Calculated properties

Crystal	System	Functional	Remark	Result
α-cristobalite SiO2(101) with 4.9 single silanols per nm²	N atom (in C6H19AlN3; bonded to H, 2 C and Al; donating an H bond to O) of reacted Al(NMe2)3 (turned into C6H19AlN3 (with H from the slab, on O)), coverage 0.61 per nm²	r2SCAN ΔSCF on r2SCAN+rVV10 geometries	its lab check passed, but had no case like this; other products may be lower	N 1s core-level binding energy (CLBE, from the surface's pre-adsorption vacuum level, aligned to one measured peak) 406.38 eV
Si3N4(0001) (β phase, NH2: 6.0 nm⁻², NH: 6.0 nm⁻²)	N atom (in H4NSi; bonded to 2 H and Si; accepting an H bond from N) of the adsorbed product of the step N-SiH2I* + NH3 → N-SiH2(NH2)* + HI (earlier: SiH2I2 binds at N-H and loses I as HI), coverage 0.67 per nm²	PBEsol ΔSCF on r2SCAN+rVV10 geometries	its lab check passed, but had no case like this; the product may have lower forms	N 1s core-level binding energy (CLBE, from the surface's pre-adsorption vacuum level, aligned to one measured peak) 403.24 eV; N 1s binding energy shift relative to the substrate peak 2.69 eV
pristine (0001) facet of α-phase Al2O3	N atom (bonded to H and 2 C, and to Al of the surface) of intact adsorbed HNMe2, coverage 0.73 per nm²	r2SCAN ΔSCF on r2SCAN+rVV10 geometries	-	N 1s core-level binding energy (CLBE, from the surface's pre-adsorption vacuum level, aligned to one measured peak) 406.33 eV
bare Ru(0001)	N atom (in C2H6N; bonded to 2 C, and to Ru of the surface) of reacted W(NtBu)2(NMe2)2 (split into C10H24N3W (on Ru) and C2H6N (on Ru)), coverage 0.63 per nm²	PBEsol ΔSCF on r2SCAN+rVV10 geometries	its lab check passed, but had no case like this; other products may be lower	N 1s BE (vs. EF, one-point calibration to experiment) 397.65 eV